Simulation summary

According to DFT-r2SCAN, Hf10Ga6C [P-31m] has an electrons per atom (filled shells, Hf 5d) of 3.0, a band centre from the Fermi level (filled shells, Hf 5d) of -2.02 eV, an electrons per atom (filled shells, Ga 4s) of 1.1, a band centre from the Fermi level (filled shells, Ga 4s) of -6.65 eV, an electrons per atom (filled shells, Ga 4p) of 2.5 and a band centre from the Fermi level (filled shells, Ga 4p) of -2.27 eV.

At the DFT-r2SCAN level, intermetallic Ba6IrCu2 [Pnnm] shows an electrons per atom (filled shells, Ba 5p) of 6.0, a band centre from the Fermi level (filled shells, Ba 5p) of -14.28 eV, an electrons per atom (filled shells, Ir 5d) of 8.9, a band centre from the Fermi level (filled shells, Ir 5d) of -2.00 eV, an electrons per atom (filled shells, Cu 3d) of 9.9 and a band centre from the Fermi level (filled shells, Cu 3d) of -2.92 eV.

At the DFT-r2SCAN level, intermetallic Sc3Co2ZnIn3 [P-6] shows an electrons per atom (filled shells, Sc 3d) of 1.9, a band centre from the Fermi level (filled shells, Sc 3d) of -1.62 eV, an electrons per atom (filled shells, Co 3d) of 7.9, a band centre from the Fermi level (filled shells, Co 3d) of -1.57 eV, an electrons per atom (filled shells, Zn 3d) of 9.9 and a band centre from the Fermi level (filled shells, Zn 3d) of -7.35 eV.

At the r2SCAN+rVV10 level, Sr2Eu2P2O [I4/mmm] shows an electrons per atom (filled shells, Eu 5d) of 1.5, a band centre from the Fermi level (filled shells, Eu 5d) of -4.15 eV, an electrons per atom (filled shells, Eu 4f) of 6.8, a band centre from the Fermi level (filled shells, Eu 4f) of -0.45 eV, an electrons per atom (filled shells, P 3p) of 4.4 and a band centre from the Fermi level (filled shells, P 3p) of -2.72 eV.

According to DFT-r2SCAN, intermetallic Pt2InAl [Pmmm] has an electrons per atom (filled shells, Al 3p) of 2.2 and a band centre from the Fermi level (filled shells, Al 3p) of -5.36 eV.

According to DFT-r2SCAN, radium gadolinium osmium oxide (Ra2GdOsO6) [Fm-3m] has an electrons per atom (filled shells, Gd 5d) of 1.4, a band centre from the valence band top (filled shells, Gd 5d) of -4.05 eV, an electrons per atom (filled shells, Gd 4f) of 7.1, a band centre from the valence band top (filled shells, Gd 4f) of -3.54 eV, an electrons per atom (filled shells, Os 5d) of 5.3 and a band centre from the valence band top (filled shells, Os 5d) of -4.38 eV.

According to r2SCAN+U, cobalt indium oxide (Co4InO8) [C2/m] has an electrons per atom (filled shells, O 2p) of 4.9 and a band centre from the valence band top (filled shells, O 2p) of -3.57 eV.

At the DFT-r2SCAN level, lanthanum magnesium palladium antimonide (La2MgPd4Sb3) [P-4m2] shows an electrons per atom (filled shells, Sb 5s) of 1.5, a band centre from the Fermi level (filled shells, Sb 5s) of -10.09 eV, an electrons per atom (filled shells, Sb 5p) of 3.6 and a band centre from the Fermi level (filled shells, Sb 5p) of -3.43 eV.

At the DFT-r2SCAN level, intermetallic BaAg4Sn [F-43m] shows an electrons per atom (filled shells, Sn 5p) of 3.5 and a band centre from the Fermi level (filled shells, Sn 5p) of -1.84 eV.

At the DFT-r2SCAN level, intermetallic La5Ni2Sn [I4/mcm] shows an electrons per atom (filled shells, Sn 5s) of 1.3, a band centre from the Fermi level (filled shells, Sn 5s) of -7.17 eV, an electrons per atom (filled shells, Sn 5p) of 3.0 and a band centre from the Fermi level (filled shells, Sn 5p) of -1.79 eV.

According to DFT-r2SCAN, In7GeIrO8 [F-43m] has an electrons per atom (filled shells, In 5s) of 0.9, a band centre from the valence band top (filled shells, In 5s) of -4.10 eV, an electrons per atom (filled shells, In 5p) of 1.1, a band centre from the valence band top (filled shells, In 5p) of -2.98 eV, an electrons per atom (filled shells, Ge 4s) of 0.6 and a band centre from the valence band top (filled shells, Ge 4s) of -8.27 eV.

According to DFT-r2SCAN, VMo3P2 [Immm] has an electrons per atom (filled shells, V 3d) of 4.1, a band centre from the Fermi level (filled shells, V 3d) of -2.56 eV, an electrons per atom (filled shells, Mo 4d) of 5.4, a band centre from the Fermi level (filled shells, Mo 4d) of -2.96 eV, an electrons per atom (filled shells, P 3p) of 3.5 and a band centre from the Fermi level (filled shells, P 3p) of -5.30 eV.

At the DFT-r2SCAN level, TiNbGe2As2 [P4mm] shows an electrons per atom (filled shells, Ge 4p) of 2.8, an electrons per atom (filled shells, As 4s) of 1.6, a band centre from the Fermi level (filled shells, As 4s) of -11.02 eV, an electrons per atom (filled shells, As 4p) of 3.5 and a band centre from the Fermi level (filled shells, As 4p) of -3.22 eV.

According to r2SCAN+U, EuWF6 [C2/m] has an electrons per atom (filled shells, Eu 5d) of 0.7, a band centre from the Fermi level (filled shells, Eu 5d) of -6.75 eV, an electrons per atom (filled shells, Eu 4f) of 6.6, a band centre from the Fermi level (filled shells, Eu 4f) of -0.51 eV, an electrons per atom (filled shells, W 5d) of 3.5 and a band centre from the Fermi level (filled shells, W 5d) of -4.61 eV.

At the DFT-r2SCAN level, bismuth fluoride (BiF3) [Cmcm] shows an electrons per atom (filled shells, Bi 6s) of 1.9, a band centre from the valence band top (filled shells, Bi 6s) of -6.78 eV, an electrons per atom (filled shells, Bi 6p) of 0.9, a band centre from the valence band top (filled shells, Bi 6p) of -3.64 eV, an electrons per atom (filled shells, F 2p) of 5.6 and a band centre from the valence band top (filled shells, F 2p) of -2.28 eV.

At the r2SCAN+rVV10 level, La8P3OS4 [R-3m] shows an electrons per atom (filled shells, O 2p) of 4.9, a band centre from the Fermi level (filled shells, O 2p) of -4.40 eV, an electrons per atom (filled shells, S 3p) of 4.5 and a band centre from the Fermi level (filled shells, S 3p) of -4.44 eV.

At the DFT-r2SCAN level, intermetallic MnFePd4Ga2 [P4/mmm] shows an electrons per atom (filled shells, Ga 4s) of 1.2, a band centre from the Fermi level (filled shells, Ga 4s) of -7.33 eV, an electrons per atom (filled shells, Ga 4p) of 2.5 and a band centre from the Fermi level (filled shells, Ga 4p) of -3.76 eV.

According to DFT-r2SCAN, copper zinc gallium selenide (CuZn2GaSe4) [R3m] has an electrons per atom (filled shells, Cu 3d) of 9.7, a band centre from the Fermi level (filled shells, Cu 3d) of -2.28 eV, an electrons per atom (filled shells, Zn 3d) of 10, a band centre from the Fermi level (filled shells, Zn 3d) of -8.11 eV, an electrons per atom (filled shells, Ga 4s) of 1.2 and a band centre from the Fermi level (filled shells, Ga 4s) of -8.38 eV.

According to DFT-r2SCAN, Ag2(NO3)Cl [Pnma] has an electrons per atom (filled shells, O 2p) of 4.5 and a band centre from the valence band top (filled shells, O 2p) of -4.44 eV.

According to DFT-r2SCAN, Y6P2Se3S [C2/m] has an electrons per atom (filled shells, Y 4d) of 2.1, an electrons per atom (filled shells, P 3p) of 3.9, a band centre from the Fermi level (filled shells, P 3p) of -3.56 eV, an electrons per atom (filled shells, Se 4p) of 4.7, a band centre from the Fermi level (filled shells, Se 4p) of -4.81 eV and an electrons per atom (filled shells, S 3p) of 4.6.

According to r2SCAN+U, V6O7F5 [P1] has an electrons per atom (filled shells, V 3d) of 3.1, a band centre from the valence band top (filled shells, V 3d) of -2.95 eV, an electrons per atom (filled shells, O 2p) of 4.9, a band centre from the valence band top (filled shells, O 2p) of -4.53 eV, an electrons per atom (filled shells, F 2p) of 5.6 and a band centre from the valence band top (filled shells, F 2p) of -6.93 eV.

According to DFT-r2SCAN, rubidium gadolinium copper sulfide (RbGd2CuS4) [Cmcm] has an electrons per atom (filled shells, Rb 4p) of 6.0, a band centre from the valence band top (filled shells, Rb 4p) of -10.61 eV, an electrons per atom (filled shells, Gd 5d) of 1.8, an electrons per atom (filled shells, Gd 4f) of 7.1, a band centre from the valence band top (filled shells, Gd 4f) of -4.91 eV and an electrons per atom (filled shells, Cu 3d) of 9.7.

According to DFT-r2SCAN, intermetallic LaIr4In [F-43m] has an electrons per atom (filled shells, In 5s) of 1.1, a band centre from the Fermi level (filled shells, In 5s) of -6.11 eV, an electrons per atom (filled shells, In 5p) of 1.9 and a band centre from the Fermi level (filled shells, In 5p) of -3.94 eV.

According to r2SCAN+rVV10, calcium yttrium uranium arsenide (Ca3Y2UAs6) [C2/m] has an electrons per atom (filled shells, As 4p) of 4.1 and a band centre from the valence band top (filled shells, As 4p) of -1.38 eV.